## monoclinic Y<sub>3</sub>Al<sub>3</sub>In<sub>2</sub>N<sub>8</sub> [P2/m], on the lattice of Y3Sc3In2N8
r2SCAN meta-GGA results
orientationally averaged effective hole mass (harmonic average): 0.674 m_0

## orthorhombic SiN (silicon mononitride) [Pnnm], at 8 GPa
DFT (PBEsol) results
orientationally averaged effective hole mass (harmonic average): 0.461 m_0
Voigt–Reuss–Hill shear modulus: 82.32 GPa
Young's modulus E in the Hill approximation: 199.6 GPa
ν<sub>VRH</sub>: 0.212
polycrystalline longitudinal sound velocity: 8.713 km s⁻¹

## Al5GaN5As [P1], -2.4% biaxial strain in the (001) plane
DFT (PBEsol) results
orientationally averaged effective hole mass (harmonic average): 0.757 m_0
energy difference ΔE with respect to the unstrained lattice: 12.57 meV atom⁻¹
average in-plane normal stress (+ tensile, − compressive): -7.028 GPa

## trigonal PbMg<sub>5</sub>Se<sub>4</sub>Te<sub>2</sub> [P3m1]
SG4 results
remark: doubtful
orientationally averaged effective hole mass (harmonic average): 0.518 m_0

## monoclinic XeC<sub>2</sub>O<sub>4</sub>F<sub>2</sub> [C2/m], at 1.5 GPa
DFT-LDA results
remark: doubtful
orientationally averaged effective hole mass (harmonic average): 3.103 m_0

## TlMnF3 [Pm-3m]
r2SCAN meta-GGA results
remark: doubtful
orientationally averaged effective hole mass (harmonic average): 3.761 m_0

## 15R-SiC [R3m]
DFT (PBEsol) results
orientationally averaged effective hole mass (harmonic average): 0.616 m_0
experiment: SiC (α, hexagonal, P63mc): hole mass 1 m_e

## monoclinic C<sub>6</sub>H<sub>3</sub>Cl<sub>3</sub> [C2/c]
rVV10 results
orientationally averaged effective hole mass (harmonic average): 1.826 m_0